AgAs₂Ba [Cmcm] by r2SCAN+rVV10 → average interband ε₂ between 800 and 2500 nm 8.9
AuSTe₂Y₄ [P2/m] by r2SCAN+rVV10 → average interband ε₂ between 800 and 2500 nm 22
Ag₅Se₅Sn [C2/m] by r²SCAN → average interband ε₂ between 800 and 2500 nm 10
C₃Er₂Mo₂ [C2/m] by r²SCAN → average interband ε₂ between 800 and 2500 nm 27
As₄HfScZr₂ [P2/m] by r²SCAN → average interband ε₂ between 800 and 2500 nm 13
Ta4CS5 [C2/m] by r²SCAN → average interband ε₂ between 800 and 2500 nm 7.1
Cu₃Pd₅ [Fmmm] by r²SCAN → average interband ε₂ between 800 and 2500 nm 44
As₃SeSn₄ [C2/m] by r2SCAN+rVV10 → average interband ε₂ between 800 and 2500 nm 18
AlC₂Ta₂Ti [P6₃/mmc] by r²SCAN → average interband ε₂ between 800 and 2500 nm 21
B₂Nb₂Ru₅Y [Cmmm] by r²SCAN → average interband ε₂ between 800 and 2500 nm 21
La₂P₄Zn [P-4m2] by r²SCAN → average interband ε₂ between 800 and 2500 nm 10
IrSe₅Y₆ [C2/m] by r²SCAN → average interband ε₂ between 800 and 2500 nm 14
SrLaGaGe [Amm2] by r²SCAN → average interband ε₂ between 800 and 2500 nm 19
AgLa₂Sb₄ [P-4m2] by r2SCAN+rVV10 → average interband ε₂ between 800 and 2500 nm 20
AgCd₃Ga₂Y₃ [P-62m] by r²SCAN → average interband ε₂ between 800 and 2500 nm 26
Er3InN [Pm-3m] by r²SCAN → average interband ε₂ between 800 and 2500 nm 3.1
La₂Pd₅Sn₂ [P4/mmm] by r²SCAN → average interband ε₂ between 800 and 2500 nm 24
Ca₃Ni₂Si₄ [C2/m] by r²SCAN → average interband ε₂ between 800 and 2500 nm 26
AlN₂PZr₄ [P-6m2] by r²SCAN → average interband ε₂ between 800 and 2500 nm 36
Rh₂Si₂Th [I4/mmm] by r²SCAN → average interband ε₂ between 800 and 2500 nm 31
AsCuGeTi [P4/nmm] by r²SCAN → average interband ε₂ between 800 and 2500 nm 34
Pd₃S₄ [Fd-3m] by r²SCAN → average interband ε₂ between 800 and 2500 nm 33
Cu₃Ga₆Y₂ [P-62m] by r²SCAN → average interband ε₂ between 800 and 2500 nm 41
CHf₄NZn₂ [P-3m1] by r²SCAN → average interband ε₂ between 800 and 2500 nm 25